DFT results

Formula; Method; Atoms incorporated in the seed via site exchange [%]
Ag grown at 0.001 ML/s on Ag(100) held at 207 K; PBE hop and exchange barriers with kinetic Monte Carlo; 0.0